r2SCAN meta-GGA predicts that the (001) surface of AlGa4BeIr6 in C2/m has an electron work function of 5.08 eV.
r2SCAN+rVV10 gives the (100) surface of GeF2 in P212121 a surface energy per unit area of 0.23 J/m².
DFT-LDA predicts that Ce4NiSb4 in I-42m has a maximum local magnetic moment of 0.59 μ_B, a net magnetization of 0.13 T, an absolute value of the spin polarization at E_F of 78 % and a FM stabilisation energy against the most favourable competing order of 12 meV per magnetic atom.
r2SCAN meta-GGA predicts that Pt3CuO4 in Pmmm (remark: the magnetic order is undecided) has a maximum local magnetic moment of 0.36 μ_B, a net magnetization of 0.00 T, an absolute value of the spin polarization at E_F of 0.00 % and a FM stabilisation energy against the most favourable competing order of -2 meV per magnetic atom.
r2SCAN meta-GGA gives Y2ZrO5 in Cmcm a clamped-ion dielectric permittivity ε(∞) of 3.64, a lowest optical phonon frequency at Γ of 94 cm-1 and a highest zone-centre phonon wavenumber with the longitudinal-optical (LO) correction of 770 cm-1.
HSE06, as a correction to r2SCAN gives the (001) surface of TaGaCa2O6 in P21/c (against: SiC) (remark: from the mean of two faces 2.0 eV apart; about 1.8 eV more on a face of like energy) a HSE06-calculated ionization energy (IE) of 6.67 eV and an electron affinity χ calculated with HSE06 of 0.59 eV.
r2SCAN+rVV10 gives WMoO6 in P21 a volume per atom of 12.7 Å³ per atom.
r2SCAN+rVV10 predicts that LiVO4H2 in P21 has a density ρ of 2.74 g/cm³ and an atomization energy per atom of 4.75 eV per atom.
r2SCAN+rVV10 gives HgBaSe in P63/mmc a density ρ of 7.46 g/cm³, an energy above the convex hull of competing phases of 99 meV atom⁻¹ and an atomization energy per atom of 3.39 eV per atom.
r2SCAN meta-GGA gives Ti6Hf17BiO48 in Cm a density ρ of 8.98 g/cm³, an energy above the convex hull of competing phases of 44 meV atom⁻¹ and an atomization energy per atom of 7.35 eV per atom.
r2SCAN meta-GGA gives Y4RhSe3 in Cmcm a calculated band gap of 0.00 eV.
r2SCAN meta-GGA gives the (10-14) surface of geikielite (TiMgO3) in R-3 a r2SCAN E_ads(CH4, molecular) of -0.16 eV.
r2SCAN meta-GGA gives Al13Li12O26 in P1 a density ρ of 3.41 g/cm³, an energy above the convex hull of competing phases of 57 meV atom⁻¹ and an atomization energy per atom of 5.64 eV per atom.
the study of a defect (r2SCAN+rVV10, against HSE06's band edges, with one trapped carrier's self-interaction removed) gives Si_P in SnPbP4N8 in Pc a defect formation energy E_f (E_F at midgap, most favorable chemical potentials) of 0.71 eV.
r2SCAN meta-GGA gives Al3Ni2Mn in P-3m1 a shear modulus of 56 GPa and an E-modulus of 148 GPa.
r2SCAN meta-GGA gives BiBeO5P in P21/c a ΔH_f of -2.24 eV per atom.
r2SCAN+rVV10 predicts that Bi2In5 in C2/m has a net spin moment of 0.00 Bohr magnetons per atom.
r2SCAN+rVV10 predicts that PdBa2I2 in P-3m1 has a shear modulus of 7 GPa and an E-modulus of 18 GPa.
r2SCAN meta-GGA predicts that the (130) surface of GaInAs2 in Pmc21 has a surface energy per unit area of 0.54 J/m².
r2SCAN+rVV10 predicts that BiTlCs2S3 in Pnma has a net spin moment of 0.00 Bohr magnetons per atom.
r2SCAN meta-GGA gives the (121) surface of SnCd2GeP4 in I-4 a surface energy per unit area of 0.76 J/m².
r2SCAN+rVV10 predicts that Bi2Nb7K in P4/nmm has a calculated band gap of 0.00 eV.
r2SCAN meta-GGA predicts that PbNb2Ta2Se in Pmma has a net spin moment of 0.00 Bohr magnetons per atom.
r2SCAN meta-GGA predicts that the (01-18) surface of Nb3ZrC4 in R-3m has a r2SCAN E_ads(H2, molecular) of -0.16 eV.